When an unsupported 1.09-nm-thick nanosheet with (112) faces, made of niobium monophosphide [I4₁md] (10 atomic layers thick, inequivalent surfaces, Nb-terminated top covered by an ordered chlorine overlayer at 3.4 atoms nm⁻²) is calculated with PBEsol on rescaled r²SCAN geometries (remark: not checked against measurements), the adsorption energy per Cl atom relative to ½ Cl₂ (negative = bound, no ZPE) is -3.19 eV.